Computed values

According to HSE06 with spin-orbit coupling where it matters, at 300 K, Zn2VN3 (Cmc21) has a hole density-of-states effective mass (HSE06) of 1.81 m_e and an electron density-of-states effective mass (HSE06) of 0.81 m_e.

According to HSE06 with spin-orbit coupling where it matters, at 300 K, TaAgCa₂O₆ (No. 11) has a hole density-of-states effective mass (HSE06) of 3.75 m_e.

At the HSE06 with spin-orbit coupling where it matters, at 300 K level, CaAu2O4 (I41/a) shows a hole density-of-states effective mass (HSE06) of 3.15 m_e.

According to HSE06 hybrid DFT, bismuth diselenide (BiSe₂) (No. 12) has a hole density-of-states effective mass (HSE06) of 0.61 m_e, a HSE06 hole complexity factor of 3.1, a mh* in the lightest direction (HSE06) of 0.19 m_e, a mh* in the heaviest direction (HSE06) of 1.94 m_e, a HSE06 minimum direct VB1–VB2 splitting near the VBM of 0.14 eV and an assured hole Fermi surface complexity factor (HSE06) of 3.1.

At the HSE06 with spin-orbit coupling where it matters, at 300 K level, BeSnAsP (Cc) shows a hole density-of-states effective mass (HSE06) of 0.34 m_e.

At the HSE06 with spin-orbit coupling where it matters, at 300 K level, Al2GeS (I-42d) shows a hole density-of-states effective mass (HSE06) of 1.79 m_e.

According to HSE06 with spin-orbit coupling where it matters, at 300 K, thortveitite-type dicalcium diarsenate has a hole density-of-states effective mass (HSE06) of 5.69 m_e.

According to HSE06 with spin-orbit coupling where it matters, at 300 K, AgAsO3 (R-3) has a hole density-of-states effective mass (HSE06) of 7.66 m_e.

At the HSE06 with spin-orbit coupling where it matters, at 300 K level, GaGeTe (R-3m) shows a hole density-of-states effective mass (HSE06) of 0.28 m_e.

According to HSE06 with spin-orbit coupling where it matters, at 300 K, Ba2HfS4 (I4/mmm) has a hole density-of-states effective mass (HSE06) of 2.12 m_e and an electron density-of-states effective mass (HSE06) of 0.90 m_e.

At the HSE06 with spin-orbit coupling where it matters, at 300 K level, wurtzite-derived orthorhombic zinc tin nitride (No. 33) (carriers: holes) shows a hole density-of-states effective mass (HSE06) of 1.55 m_e.

At the HSE06 with spin-orbit coupling where it matters, at 300 K level, Al₃AgAs₂Se₂ (No. 115) shows a hole density-of-states effective mass (HSE06) of 0.84 m_e.

At the HSE06 with spin-orbit coupling where it matters, at 300 K level, CaSrGe (No. 62) shows a hole density-of-states effective mass (HSE06) of 1.27 m_e.

At the HSE06 hybrid DFT level, Sn₂BaP₂ (No. 166) shows a hole density-of-states effective mass (HSE06) of 0.28 m_e, a HSE06 hole complexity factor of 0.8, a mh* in the lightest direction (HSE06) of 0.31 m_e, a mh* in the heaviest direction (HSE06) of 0.33 m_e, a HSE06 minimum direct VB1–VB2 splitting near the VBM of 2.00 eV and an assured hole Fermi surface complexity factor (HSE06) of 0.8.

According to HSE06 with spin-orbit coupling where it matters, at 300 K, ordered PbZr₀.₆Ti₀.₄O₃ (No. 8) has a hole density-of-states effective mass (HSE06) of 1.00 m_e.

At the HSE06 with spin-orbit coupling where it matters, at 300 K level, calcium tantalum gallium silicate (Ca₃Ga₃TaSi₂O₁₄) (No. 150) (carriers: holes) shows a hole density-of-states effective mass (HSE06) of 11.75 m_e.

At the HSE06 hybrid DFT level, ordered In₀.₇₅Ga₀.₂₅P (No. 215) shows a hole density-of-states effective mass (HSE06) of 0.98 m_e, a HSE06 hole complexity factor of 2.2, a mh* in the lightest direction (HSE06) of 0.58 m_e, a mh* in the heaviest direction (HSE06) of 0.58 m_e, a HSE06 minimum direct VB1–VB2 splitting near the VBM of 0.00 eV and an assured hole Fermi surface complexity factor (HSE06) of 2.2.

At the HSE06 with spin-orbit coupling where it matters, at 300 K level, Zn2BeO3 (Imm2) shows a hole density-of-states effective mass (HSE06) of 2.01 m_e and an electron density-of-states effective mass (HSE06) of 0.33 m_e.

According to HSE06 with spin-orbit coupling where it matters, at 300 K, AlZnSbTe (No. 31) has a hole density-of-states effective mass (HSE06) of 0.48 m_e.

At the HSE06 with spin-orbit coupling where it matters, at 300 K level, BeGeAsP (No. 9) shows a hole density-of-states effective mass (HSE06) of 0.39 m_e.

At the HSE06 with spin-orbit coupling where it matters, at 300 K level, SnHgAg₂Se₂S₂ (No. 5) (carriers: holes) shows a hole density-of-states effective mass (HSE06) of 0.80 m_e.

According to HSE06 hybrid DFT, Cd₃SbI₂Cl (No. 6) has a hole density-of-states effective mass (HSE06) of 0.69 m_e, an electron density-of-states effective mass (HSE06) of 0.20 m_e, a HSE06 hole complexity factor of 2.6, a mh* in the lightest direction (HSE06) of 0.14 m_e, a mh* in the heaviest direction (HSE06) of 3.40 m_e and a HSE06 minimum direct VB1–VB2 splitting near the VBM of 0.47 eV.

According to HSE06 with spin-orbit coupling where it matters, at 300 K, diindium trisulfide (In₂S₃) (No. 167) has a hole density-of-states effective mass (HSE06) of 3.10 m_e.

At the HSE06 with spin-orbit coupling where it matters, at 300 K level, potassium tellurate(IV) (K₂TeO₃) (No. 147) shows a hole density-of-states effective mass (HSE06) of 3.19 m_e.

According to HSE06 with spin-orbit coupling where it matters, at 300 K, thortveitite-type indium digermanate (No. 12) has a hole density-of-states effective mass (HSE06) of 5.21 m_e.

According to HSE06 with spin-orbit coupling where it matters, at 300 K, magnesium orthotellurate (Mg₃TeO₆) (No. 148) (carriers: holes) has a hole density-of-states effective mass (HSE06) of 11.39 m_e.

According to HSE06 with spin-orbit coupling where it matters, at 300 K, GaSe₂ (No. 2) has a hole density-of-states effective mass (HSE06) of 4.07 m_e.

At the HSE06 with spin-orbit coupling where it matters, at 300 K level, MgAuInSe3 (Cm) shows a hole density-of-states effective mass (HSE06) of 1.97 m_e.

According to HSE06 with spin-orbit coupling where it matters, at 300 K, VCu₃Se₂S₂ (No. 35) has a hole density-of-states effective mass (HSE06) of 0.69 m_e and an electron density-of-states effective mass (HSE06) of 3.50 m_e.

According to HSE06 with spin-orbit coupling where it matters, at 300 K, Ag2CdSnSeS3 (Pc) (carriers: holes) has a hole density-of-states effective mass (HSE06) of 1.21 m_e.

According to HSE06 with spin-orbit coupling where it matters, at 300 K, Ga₂HgSe₂ (No. 166) has a hole density-of-states effective mass (HSE06) of 1.00 m_e.

At the HSE06 hybrid DFT level, Nb₂SbS₁₀ (No. 18) shows a hole density-of-states effective mass (HSE06) of 7.09 m_e, a HSE06 hole complexity factor of 2.4, a mh* in the lightest direction (HSE06) of 2.08 m_e, a mh* in the heaviest direction (HSE06) of 42.78 m_e, a HSE06 minimum direct VB1–VB2 splitting near the VBM of 0.00 eV and an assured hole Fermi surface complexity factor (HSE06) of 2.4.